DFT results

[r2SCAN meta-GGA] CuCsS in Cmcm, No. 63, neutral sulfur antisite on the copper site (S_Cu), 36-site supercell (remark: doubtful): M_tot per cell = 0.290 μ_B, max. atomic spin moment ms = 0.026 μ_B